{"formula": "a-As₅Se₉₅", "xc": "r2SCAN+rVV10", "remark": "a learned potential made the glass", "ε∞": 7.69, "static dielectric constant": 9.74}
{"formula": "a-Si₃₃.₃₃O₆₆.₆₇", "case": "Ni in an interstitial position (Niᵢ), average over sites", "xc": "HSE06", "remark": "this method missed its lab check; a learned potential made the glass; HSE06 spreads holes too much in silica", "vertical defect level above Ev, charge state 0 to +1 [eV]": 2.71, "vertical charge transition level below the CBM, charge 0 to +1 [eV]": 4.78}
{"formula": "amorphous 50.6SiO₂·20.5Al₂O₃·28.9MgO", "xc": "r2SCAN+rVV10", "remark": "a learned potential made the glass; this method failed its lab check; its conductivities tend to be low", "κAF at 600 K [W/mK]": 1.30}
{"formula": "amorphous Ge35Sb24Te29S12", "xc": "r2SCAN+rVV10", "remark": "a learned potential made the glass; this method failed its lab check; its conductivities tend to be low", "harmonic Allen-Feldman heat conductivity at room temperature [W/mK]": 0.156, "thermal diffusivity coefficient at room temperature [mm²/s]": 0.117}